- (112)-oriented La3 Pd12 Zr1 surface (P4/mmm): r2SCAN work function 3.47 eV
- Ga1 N3 Ti4 (P63/mmc): a learned potential, Reuss's bound at 300 K, on a structure that the potential relaxed and DFT didn't Reuss bulk modulus at 300 K by a learned potential 205.8 GPa